Calculated properties

trigonal Ge2Si in P3m1, no. 156 (-0.75% strain applied along the [11-20] axis) was studied in PBEsol (remark: doubtful: the gap is so narrow that the bands may be inverted), where its hole effective mass mh* harmonically averaged over directions equals 0.088 m_0.
Within r2SCAN, tetragonal Pb3S2Se in I4/mmm, no. 139 is found to have a hole effective mass mh* harmonically averaged over directions of 0.148 m_0.